At the DFT (r2SCAN) level, KCu2NbS4 [Ama2] shows a theoretical energy gap of 1.94 eV.
At the DFT (r2SCAN) level, Y3AgIn2 [P4/mmm] shows a theoretical energy gap of 0.00 eV.
At the hybrid DFT (HSE06) level, Sr3Cu2Si2 [C2/m] shows a theoretical energy gap of 0.00 eV.
At the DFT (r2SCAN) level, SrPd6Al4 [P-6m2] shows a theoretical energy gap of 0.00 eV.